DFT results

Cu1 Ho2 Ni1 Sb2 (#115) / PBEsol / formation energy -0.8 eV/atom
AgLuTe<sub>2</sub> (R-3m) / r2SCAN+rVV10 / formation energy -0.9 eV/atom
pentaniobium trisilicide (Nb<sub>5</sub>Si<sub>3</sub>) (I4/mcm) / PBE / formation energy -0.7 eV/atom [experiment: formation enthalpy = -486 kJ/mol (298 K)]
Ni3CuAl4 (Im-3m) / PBE / formation energy -0.5 eV/atom
MoO<sub>6</sub>W (Pmn2<sub>1</sub>) / r2SCAN+rVV10 / formation energy -2.2 eV/atom
ScHf10N12 (P-31m) / r2SCAN / formation energy -1.9 eV/atom
Tb2Ni2Al (Immm) / r2SCAN / formation energy -0.5 eV/atom
Cd<sub>2</sub>Mg<sub>6</sub>Sn (P-62m) / r2SCAN / formation energy -0.1 eV/atom
CHgTa<sub>2</sub> (P6<sub>3</sub>/mmc) / r2SCAN+rVV10 / formation energy -0.4 eV/atom
CsYSe2 (P63/mmc) / r2SCAN+rVV10 / formation energy -2.0 eV/atom
ThUPt3Au (P-4m2) / r2SCAN / formation energy -1.0 eV/atom
Ir<sub>2</sub>RhSn<sub>3</sub>Th<sub>3</sub> (P-6m2) / r2SCAN / formation energy -0.8 eV/atom
ThAuSn (P63mc) / r2SCAN+rVV10 / formation energy -0.7 eV/atom
AuRhZn<sub>2</sub> (Pmmm) / r2SCAN / formation energy -0.4 eV/atom
IRhTe (C2/m) / r2SCAN+rVV10 / formation energy -0.4 eV/atom
Pr2Ni3Ge5 (Ibam) / r2SCAN / formation energy -0.7 eV/atom
BaCdF<sub>6</sub>Zn (Cmcm) / r2SCAN / formation energy -3.1 eV/atom
lithium scandate (LiScO<sub>2</sub>) (I4<sub>1</sub>/amd) / r2SCAN / formation energy -3.2 eV/atom
Mo<sub>5</sub>Sn (Cmcm), ISPIN = 1 / r2SCAN / formation energy 0.1 eV/atom
TiW<sub>3</sub> (Immm) / r2SCAN / formation energy -0.1 eV/atom
Cl<sub>6</sub>HgPb (C2) / r2SCAN+rVV10 / formation energy -0.9 eV/atom
double perovskite Ba2ScTaO6 (Fm-3m) / r2SCAN / formation energy -3.5 eV/atom
Ta3Sn (Pm-3n) / r2SCAN / formation energy -0.1 eV/atom
Na2TiTeO6 (R3) / r2SCAN / formation energy -2.1 eV/atom